Computed values

Task: estimate the r²SCAN result for LuFe2BC in Cmcm.
Answer: volume 11.3 Å^3/atom

Q: What does r2SCAN+rVV10 give for Ba2SnTe3 in Pnma?
A: The volume is 39.3 Å^3/atom.